Computed values

| Formula | Symmetry | Functional | Result |
|---|---|---|---|
| europium orthotantalate (EuTaO4) | C2/c | r²SCAN | bulk modulus B 149 GPa |
| C10H18CuN6S2 | P-1 | r2SCAN+rVV10 | hole mass mh at 12° off the b-axis 14 m₀ |
| BaAu4Zn6 | P-6m2 | r²SCAN | bulk modulus B 89 GPa |
| Na2VPN4 | I-4 | r²SCAN | energy above hull (E_hull) 10 meV atom⁻¹; cohesive energy 4.52 eV/atom; ρ_calc 3.09 g/cm^3 |
| YPtZn | P-62m | r²SCAN | DOS at the Fermi level 0.77 per eV per atom |
| UCuP2 | I4/mmm | r²SCAN | U-projected spin moment magnitude from a calculation with spin-orbit coupling 1.89 μB; total spin magnetic moment with spin-orbit coupling 2.12 μB per formula unit |
| KBi(C2O4)2·5H2O | Fdd2 | r2SCAN+rVV10 | Bader partial charge averaged over K sites 0.89 e; Bader partial charge averaged over Bi sites 2.13 e; Bader partial charge averaged over H sites 0.62 e; Bader partial charge averaged over C sites 1.75 e; Bader partial charge averaged over O sites -1.25 e |
| K2ScPuS4 | P2/m | r2SCAN+rVV10 | electron mass parallel to the b-axis 5.3 m₀; electron effective mass me* along the a direction 8.8 m₀ |
| Ca2ZnSb | Amm2 | r2SCAN+rVV10 | mean interband ε″ (800–2500 nm) 4.3 |
| Ba3LaY2Te6 | C2/m | r2SCAN+rVV10 | formation energy per atom -1.9 eV/atom |
| Dy6Ni2Ga | Immm | r²SCAN | Bader partial charge averaged over Dy sites 0.94 e; Bader partial charge averaged over Ni sites -1.79 e; Bader partial charge averaged over Ga sites -2.06 e |
| Y4PdPt3 | Pmm2 | r²SCAN | density of states at the Fermi energy including spin-orbit interaction 0.67 per eV per atom |
| YTaGa | P4/nmm | r²SCAN | Vzz(Y) -3.67 ×10²¹ V/m²; EFG asymmetry parameter η at the Y site 0.00; Vzz(Ta) -2.07 ×10²¹ V/m²; EFG asymmetry parameter η at the Ta site 0.00; size of the Ta NMR quadrupolar coupling CQ 159 MHz; maximum tantalum nuclear quadrupole resonance (NQR) frequency 34.0 MHz |
| ScZrAl4 | F-43m | r²SCAN | optical absorption per unit volume of a small spherical particle in water between 400 and 700 nm 12 μm²/μm³; optical absorption per unit volume of a small spherical particle in water between 700 and 1350 nm 3.0 μm²/μm³ |
| LiLaTe2 | Pmmn | r2SCAN+rVV10 | energy separation ΔE to the next valence band 0.24 eV |
| YbNbF7 | P2_1/m | r²SCAN | number of 2p electrons per fluorine atom in filled states 5.5; normalized first moment of the occupied F 2p projected density of states about EF -6.72 eV |